Simulation summary

[r²SCAN+U] Cs2NiVI6 (No. 225): magnetic moment = 0.50 μB/atom
[hybrid DFT (HSE06)] TlBiO2 (No. 3): volume = 22.9 Å³/atom